Calculations on the splitting of surface-bound CH₂CCH₂ into surface-bound CH₂CCH and one hydrogen adatom on the molybdenum/silicon-terminated (110) face of tetragonal MoSi₂ with harmonic transition-state theory on r²SCAN+rVV10//rev-vdW-DF2 (remark: the same calculation in rev-vdW-DF2 missed its lab check on barriers) yield a log10 k_fwd (s⁻¹) at 200 °C of 7.2, a log10 k_fwd (s⁻¹) at 300 °C of 8.3, a log10 k_fwd (s⁻¹) at 400 °C of 9.1, a common logarithm of the rate constant of the back reaction in s⁻¹ per site, at 300 °C and unit coverages of 8.9 and a log10 γ at 300 °C, γ = reaction probability per gas-surface collision of 0.0.
Calculations on a surface Ti atom (bonded to H and 5 N; level with the adsorbate-free surface's top heavy atom) beside the adsorbed product of the step NH3 → NH2* + H* (NH3 dissociates at a bond to H) on TiN(100) (clean surface) (adsorbed at a surface density of 0.86 × 10¹⁴ per cm²) with r²SCAN ΔSCF on r²SCAN+rVV10 geometries (remark: its lab check passed, but had no case like this; the program warned about the relaxation's electronic state; its calibration, in a metal, may not carry over; the product may have lower forms) yield a Ti 2p3/2 core-level binding energy relative to EF (calibrated against one experimental peak) of 454.98 eV.
Calculations on one impact of a neutral 25 eV Cl atom on single layer of MoS₂ (0 K slab, normal-incidence trajectory whose line lies 1.44 Å and 1.89 Å from two S atoms at the top, taken at the projectile's force maximum) with r²SCAN molecular dynamics (remark: the total energy wasn't well conserved; one trajectory, not a mean) yield a projectile kinetic energy Ek of 14.11 eV.
Calculations on the B_Ga-Zn_Ga associate in alpha-GaN (charge 0, spin 1/2, about C1 symmetry, nucleus: B with 3 N at 1.49 to 1.55 Å, part of the defect, 2.78 Å from the atom with the most spin) with DD-PBE0 on HSE06 geometries yield an isotropic component of the boron-11 hyperfine interaction of -0.67 MHz, a ¹¹B anisotropic hyperfine constant b (A∥ = a + 2b) of 0.58 MHz, a ¹¹B quadrupolar coupling constant CQ of 3.56 MHz and a ∫(ρ↑ − ρ↓) dV over the atom's Voronoi cell of -0.001 electrons.
With r2SCAN, we obtain for the Oᵢ-Oᵢ associate in ZnGaInO₄ (P2/m) (ordered cations, spin moment of 1 μB in the +1 charge state and 0 μB in the 0 charge state) (remark: one charge is never the lowest (negative U); the pair isn't bound at some charges; one charge would lose its carrier to a band; such values missed their lab check) an E(q = 0, Req of q = +1) − E(q = 0, Req of q = 0) of 1.19 eV.
With PBEsol on HSE06 geometries, we obtain for the La_Al-Cuᵢ associate in sapphire (Al₂O₃) (charge +3, spin 1, about C1 symmetry, nucleus: Cu with 6 O at 1.87 to 1.93 Å and 1 Al at 2.27 Å, part of the defect and with the most spin) (remark: not checked against measurements) a CQ(⁶³Cu) of 11.9 MHz.
With r²SCAN + transition-state theory, we obtain for amorphous indium titanium oxide (In:Ti = 5:1 in atomic ratio) with interstitial hydrogen (number of atoms: 155, sample index: 2) (remark: a learned potential made the glass; the activation energy is too high, to judge by measurements on In-Ga-Zn oxides) a log10 of the defect diffusion coefficient in cm²/s for charge state +1 at 100 °C of -19.7, a log10 of the defect diffusion coefficient in cm²/s for charge state +1 at 200 °C of -15.5, a log10 of the defect diffusion coefficient in cm²/s for charge state +1 at 300 °C of -12.9 and a log10 of the defect diffusion coefficient in cm²/s for charge state +1 at 400 °C of -10.9.
With binary-encounter-Bethe (BEB) theory on G0W0 levels//ωB97X-D3(BJ), we obtain for gaseous acnac (name: the neutral radical of the 4-methylamino-3-penten-2-onato ligand) (remark: not checked against measurements) an electron-impact TICS at 70 eV of 18.9 Å², an electron-impact TICS at 100 eV of 18.6 Å², an electron-impact TICS at 200 eV of 15.0 Å², an electron-impact TICS at 500 eV of 8.91 Å² and an electron-impact TICS at 1000 eV of 5.43 Å².
With r2SCAN, we obtain for an In atom (with a share of the trapped electrons; neighbours O at 2.11, 2.11, 2.26 and 2.42 Å; nearest metal Ga at 2.74 Å; 1.66 Å from the defect) at an O vacancy with one H 3.6 Å away (charge -1; as H on metal; the missing O was bonded to 3 In and 1 Ga; the metals nearest to the vacant site are Ga at 1.3 Å, In at 1.7 Å, In at 2.6 Å, In at 2.6 Å and In at 3.7 Å) in amorphous oxide of In and Ga in the atomic ratio 3:1 (remark: not checked against measurements; a learned potential made the glass; metals trap two of the electrons, and in HSE06 such forms are almost never as stable as charge +1; without the cell's charged background, about 0.2 eV higher per unit of positive charge; with the core hole its sign may differ) an initial-state contribution to the In 1s binding energy shift from the average over In atoms in the defect-free film of -0.03 eV and an initial-state In 1s core-level binding energy shift relative to the same atom in the defect-free structure of 0.28 eV.
With r²SCAN+rVV10, we obtain for the reaction Si-O + H2 → Si-H + H-O of one molecule with one Si-O bond in low-density amorphous SiO₂ (at the top of the reaction barrier for one typical 1.61 Å bond, first shell of attacked Si: 4 O, of departing O: 2 Si, starting angle at O 125°) (remark: the glass is a bond-switching model; leaves out any barrier to the bond's final parting) an atoms-in-molecules (AIM) charge on the Si undergoing attack of 3.20 e, a partial charge (Bader) on the leaving O of -1.52 e, a QTAIM charge of the molecule's attacking H atom of -0.61 e and a q_Bader(transferred H) of 0.55 e.
Calculations on Au_4 cluster on monolayer MoTe₂ (most stable configuration found, no reaction with the surface) with rev-vdW-DF2 (remark: the same calculation in r2SCAN+rVV10 missed its lab check) yield an Eb/n relative to isolated adatoms (positive = attractive) of 0.91 eV, a dissociation energy for loss of one atom as an isolated adatom of 1.53 eV, an excess energy per atom relative to the bulk metal of 1.19 eV, an energy released per atom on forming the adsorbed cluster from free gas-phase atoms (positive if exothermic) of 2.18 eV and a fragmentation energy into adsorbed clusters of 2 and 2 atoms of 1.14 eV.
Calculations on the O adatom on Ru(10-10) (oxygen overlayer of 14.4 atoms/nm² (10 per cell), most loosely bound atom at its most stable binding site, others left adsorbed) with rev-vdW-DF2 (remark: metastable, as a structure with a displaced host atom lies lower) yield a ν_min(O) (lowest of 3 modes, fixed host) of 440 1/cm, a ν_mid(O) (middle of 3 modes, fixed host) of 568 1/cm and an O local vibrational mode (LVM) frequency, highest of three, host frozen of 761 1/cm.
Calculations on a freestanding Hf₀.₅Zr₀.₅O₂ membrane with (-111) faces and 6 cation layers, derived from the monoclinic P21/c polymorph (planes alternating Hf and Zr, unpassivated, 2 Sc substituting Hf plus 1 O vacancy per 44 Å² surface cell, dopants mid-film) with r²SCAN+rVV10 (remark: not checked against measurements) yield an average bond-vector distortion on doping, cation layer 1 from the surface, two-face average of 0.04 Å, an average bond-vector distortion on doping, cation layer 2 from the surface, two-face average of 0.06 Å and an average bond-vector distortion on doping, cation layer 3 from the surface, two-face average of 0.26 Å.
With ωB97M-V/SMD//B3LYP-D4 with 12 explicit outer waters, we obtain for aqueous [Sn(HPO4)(OH)3(H2O)2]⁻ (octahedral, singlet, ligand bound by 1 phosphoryl O, protonated at phosphoryl O; ligand, in any protonation state: phosphate) a Σq_IAO(outer H2O) of -0.18 e.
With HISS + transition-state theory with a kT/h prefactor, we obtain for a single O vacancy in the near-interface region of an amorphous SiO₂/(-201)-oriented β-Ga₂O₃ structure (1.7 Å into the β-Ga2O3 from interface 1, total charge +2, reaction: H in the O vacancy + H on a nearby anion → the vacancy + H2) (remark: one path at one site in one model; the reactants have a lower arrangement; not checked against measurements) a log10 of the forward rate constant (s⁻¹) from the ZPE-corrected barrier at 125 °C of 0.3 and a log10 of the forward rate constant (s⁻¹) from the ZPE-corrected barrier at 400 °C of 5.7.
With rev-vdW-DF2//r²SCAN+rVV10, we obtain for the reaction SnH4(g) → SnH3* + H* (dissociative adsorption) at the two atoms of one dimer (bare Ge and bare Ge) on clean Si(001)-2×1 (2.36 nm² cell) (remark: r2SCAN+rVV10 missed its lab check on barriers) a transition-state energy relative to the adsorbed state of 0.35 eV.
With r2SCAN, we obtain for an O atom (bonded to 2 In and 2 Zn; 3.72 Å from the defect) at interstitial H (charge -1; as a hydroxyl; nearest metals Ga at 2.3 Å, In at 2.7 Å, Zn at 2.7 Å, In at 2.9 Å and In at 3.0 Å) in amorphous InGaZnO_x (In/Ga/Zn molar ratio 2/1/3) (remark: not checked against measurements; a learned potential made the glass; the structure isn't a minimum in HSE06; it may ionize in a larger cell; metals trap two of the electrons, and in HSE06 such forms are almost never as stable as charge +1; without the cell's charged background, about 0.2 eV higher per unit of positive charge; with the core hole its sign may differ) an initial-state contribution to the O 1s binding energy shift from the average over O atoms in the defect-free film of -0.10 eV and an initial-state O 1s core-level binding energy shift relative to the same atom in the defect-free structure of -0.13 eV.
With r²SCAN on HSE06 geometries, we obtain for Sn on Si's site next to interstitial Co in diamond cubic Si (Fd-3m) (charge +1, spin 1, about C2v symmetry, nucleus: Si with 4 Si at 2.35 to 2.36 Å, 4.48 Å from the atom with the most spin, mean of 2 alike) a ∫(ρ↑ − ρ↓) dV over the atom's Voronoi cell of 0.007 electrons.
Calculations on Oᵢ in B3 AlAs (in the q = -2 charge state) with PBEsol (partly with r²SCAN force constants) + T-matrix (remark: not checked against measurements; the defect's scattering is probably a little low; a charged defect's resonance can depend on the cell's size) yield a lowest resonance frequency of phonon scattering from scattering phase shifts, sharp and broad resonances alike of 3.4 THz.
Calculations on interstitial C close to the interface of a nitrided SiO₂ layer on 4H-SiC(11-20) (depth 0.9 Å on the 4H-SiC side of interface 2, 1-C/2-Si bonded at q = +2, 4-fold Si bonded at q = -2) with HSE06 (remark: one site in one model; the defect moves or rebonds away from this site) yield an integrated spin density in charge state -1 of 1 Bohr magnetons, a C–Si bond length, the shortest bond of the C atom, in charge state -1 of 1.862 Å, a partial charge of the carbon atom from intrinsic atomic orbitals, charge state -1 of -1.07 e and a Hirshfeld spin moment of the C atom carrying the most spin, charge state -1 of 0.45 Bohr magnetons.
Calculations on a vacant Si site near the boundary between HfO₂ and a Si(001) substrate (1.6 Å into the Si from interface 2, the lower (001) face of Si against HfO2, at a site bonded to 4 Si) with r2SCAN (remark: one site in one model; one charge is only metastable; a nearby site is lower; a lower state of another sort isn't counted; the defect moves or rebonds away from this site; includes a wider rearrangement of the stack; not converged with the cell's size; the same calculation in HSE06 missed its lab check) yield an ε(+1/0) − E_VBM, Si of 0.98 eV.
With RPBE//rev-vdW-DF2, we obtain for the loss of one H atom from adsorbed Ir(CH₂CHCH₂)₃ to the Ir(111) surface, leaving Ir(CH₂CHCH₂)₂(CH₂CCH₂)* and H*, at a NH precoverage of 3.7 per nm² (A = 1.61 nm²) (remark: counts from the reactant's rearranged layer; the top may be too high, as its layer is in a higher form than the reactant's; the search may have missed a lower arrangement of the layer; the barrier may be too low, as DFT didn't follow the whole path; it binds differently on the clean surface) a change in transition-state energy from the clean surface, with both energies relative to the gas of 1.03 eV.
With r2SCAN, we obtain for an In atom (bonded to 5 O at 2.06 to 2.43 Å) in amorphous oxide of In and Zn in the atomic ratio 1:5 (pristine structure from quench run 4) (remark: such values missed their lab check, which had only other elements; a learned potential made the glass; the sign means little, as η is near 1) a ¹¹⁵In NMR quadrupolar coupling parameter C_Q of 243 MHz and an asymmetry parameter of the nuclear quadrupole interaction of 0.91.
With HSE06 on r²SCAN geometries, we obtain for an O atom (bonded to 2 In and 1 Ga at 1.85 to 2.11 Å) in amorphous InGaZnO_x (In/Ga/Zn molar ratio 1/1/2) (pristine structure from quench run 7) (remark: such values missed their lab check; a learned potential made the glass) a ¹⁷O C_Q of 5.55 MHz.